Calculated properties

[HSE06] wurtzite GaN (P63mc), Cd on Ga's site next to Mn on Ga's site, charge 0, spin 3/2, about Cs symmetry, nucleus: Ga with 4 N at 1.93 to 2.00 Å, 3.17 Å from the atom with the most spin: CQ(⁶⁹Ga) = 17.2 MHz, asymmetry of the EFG tensor = 0.08, net unpaired spin inside the atomic Voronoi polyhedron = 0.005 electrons, s-orbital spin population in the atom's PAW sphere = 0.003 electrons, p-projected spin magnetization within the atom's PAW sphere = 0.003 electrons, Nd↑ − Nd↓ in the atom's PAW sphere = -0.001 electrons